{"formula": "elementary step MoO2(NH)Br2* → MoO2Br2* + NH* on the Mo/N termination of β-Mo2N(001)", "xc": "RPBE//rev-vdW-DF2", "remark": "this method puts whole depositions too far uphill", "ΔE_r (each adsorbed species calculated separately) [eV]": -1.05}
{"formula": "decomposition CH2CCHCCH2* → CH2CCHCCH* + H* over Si-terminated PtSi(011), indexed with b < a < c", "xc": "RPBE//rev-vdW-DF2", "remark": "not checked against measurements", "ΔE_r (each adsorbed species calculated separately) [eV]": -0.27}
{"formula": "clean W(110)", "case": "reaction MoOCl4 → MoOCl3* + Cl* (dissociative adsorption), cell cross-section 1.13 nm² parallel to the surface", "xc": "rev-vdW-DF2//r2SCAN+rVV10", "remark": "not checked against measurements; a structure isn't fully relaxed", "reaction energy at the most stable site found, from separated reactants to product [eV]": -6.62}
{"formula": "Si28B6P4O75 model of BPSG with three B and two P for every 14 Si", "case": "reaction B-O + HF → B-F + H-O of one molecule with one B-O bond, at a representative 1.36 Å B–O bond, attacked B coordinated by 3 O, leaving O by 1 B and 1 Si, B–O–Si angle 127°", "xc": "r2SCAN+rVV10", "remark": "this method missed its lab check on reaction energies; the glass is a bond-switching model; the attacked bond doesn't fully break", "product-state energy with the free molecule plus empty glass as the zero of energy (negative = more stable) [eV]": -0.34}
{"formula": "reaction NH3* + F* → NH2* + HF* on Mo(321) precovered with 7.2 F per nm²", "case": "1.11 nm² of surface per periodic cell", "xc": "rev-vdW-DF2", "remark": "not checked against measurements; an adsorbed state may be short-lived", "ΔE_r (each adsorbed species calculated separately) [eV]": 0.98}
{"formula": "bare Ru(0001)", "case": "reaction RuCpEt(CO)2 → Ru(C5H5)Et(CO)* + CO* (RuCpEt(CO)2 = dicarbonyl(cyclopentadienyl)(ethyl)ruthenium) at a full inhibitor layer of acetylacetone (enol) (bound by Hacac → C5H7O2* + ½ H2; 2.5 per nm²), 1.57 nm² cell", "xc": "rev-vdW-DF2//r2SCAN+rVV10", "remark": "not checked against measurements; the inhibitors move aside, over an unknown barrier", "ΔE_r for forming the adsorbed products from the non-interacting reactants [eV]": 0.09}
{"formula": "splitting of CF2C(O)CC(CF)O* into co-products CF2C(O)CCO* and CF* on the (111) face of copper", "xc": "rev-vdW-DF2", "remark": "not checked against measurements", "ΔE_r (each adsorbed species calculated separately) [eV]": 0.09}
{"formula": "reaction Cu(hfac)2* → Cu(CF3C(O)CC(CF3)O)(hfac)* + H* on Al-terminated θ-CuAl2(001)", "case": "hfac: hexafluoroacetylacetonate", "xc": "r2SCAN+rVV10//rev-vdW-DF2", "remark": "this method puts whole depositions too far uphill", "ΔE_r (each adsorbed species calculated separately) [eV]": 0.89}
{"formula": "hydroxylated monoclinic HfO2(-111), with 2.3 terminal OH and 2.3 bridging OH per nm²", "case": "etch step *Hf + *OH + HCl(g) → *Hf-Cl + H2O(g) (HCl turning OH into H2O), 1.31 nm² cell", "xc": "r2SCAN+rVV10", "remark": "not checked against measurements; other bonds change too", "ΔE_rxn (separated reactants → separated products) [eV]": 1.64, "energy of the adsorbed product state with respect to the separated reactants [eV]": -1.41}
{"formula": "a-Si3N4 with 4.3 NH2/nm² and 4.3 NH/nm²", "case": "reaction C5H7O2* + H2 → Hacac + H* at a full inhibitor layer of acetylacetone (enol) (bound by Hacac + NH2* → C5H7O2* + NH3; 3.4 per nm²), cell footprint 1.16 nm²", "xc": "r2SCAN+rVV10", "remark": "this method missed its lab check on layers' densities and losses; its edge-sharing tetrahedra may be unusually reactive; one patch of a glass that a learned potential made; the slab has a lower form", "ΔE_r for forming the adsorbed products from the non-interacting reactants [eV]": 0.22, "ΔE_rxn (separated reactants → separated products) [eV]": 0.92, "E_des of the gaseous product [eV]": 0.70}
{"formula": "the reaction Rh(CH2CHCH2)(CH2CHCH)* → Rh(CH2CHCH2)* + CH2CHCH* on Rh(111)", "xc": "r2SCAN+rVV10//rev-vdW-DF2", "remark": "this method puts whole depositions too far uphill; the slab's lower magnetic state isn't used", "ΔE_r (each adsorbed species calculated separately) [eV]": 0.45}
{"formula": "amorphous Al2O3 film surface with an areal OH density of 7.2/nm²", "case": "reaction C6H6O3P* + H* → C6H6 + HO3P* at a full inhibitor layer of phenylphosphonic acid (bound by PhPO3H2 + OH* → PC6H6O3* + H2O; 3.6 per nm²), cell footprint 1.11 nm²", "xc": "HSE06-D3(BJ)//r2SCAN+rVV10", "remark": "r2SCAN+rVV10 missed its lab check on layers' densities and losses; one patch of a glass that a learned potential made; the slab has a lower form", "energy of reaction to the adsorbed products [eV]": -0.38, "reaction energy ΔE, products fully separated [eV]": 0.23, "E_des of the gaseous product [eV]": 0.60}
{"formula": "surface decomposition of SiH2* to SiH* + H* on the Si termination of Mo5Si3(110)", "xc": "r2SCAN+rVV10//rev-vdW-DF2", "remark": "not checked against measurements", "ΔE_r (each adsorbed species calculated separately) [eV]": -0.38}
{"formula": "SiN(CH3)2_ad → N(CH3)2_ad + Si_ad on Si-terminated NbSi2 (10-12)", "xc": "rev-vdW-DF2", "remark": "not checked against measurements", "ΔE_r (each adsorbed species calculated separately) [eV]": -0.16}
{"formula": "the reaction Pt(MeCp)* + H* → Pt* + MeCpH* on Pt(111)", "case": "MeCpH: 1-methylcyclopentadiene", "xc": "optB88-vdW//rev-vdW-DF2", "remark": "this method puts whole depositions too far uphill", "ΔE_r (each adsorbed species calculated separately) [eV]": 0.31}
{"formula": "Si(100)-(2×1):Br with one Br on each dimer atom", "case": "etch step Br2(g) → Br (near the surface, with no covalent bond to it) + Br (on its neighbour Si), with none of the surface's bonds parted, where Br isn't free, but shares its unpaired electron with Br, 2.9 Å away (the first reaction of Br2 near the Si-Si back bond of (*Si)2(*SiBr)SiBr), simulation cell with a 1.18 nm² cross-section parallel to the surface", "xc": "r2SCAN+rVV10", "remark": "not checked against measurements; a structure isn't fully relaxed", "ΔE_rxn (separated reactants → product) [eV]": 1.21}